compound & symmetry & system & functional & calculated band gap [eV] & experiment \\
\hline
CsI & Fm-3m & (001) surface, 11.4 Å film & HSE06 & 4.9 & bulk CsI (phase not stated): band gap 6.2 eV (Tl-activated, approximate) \\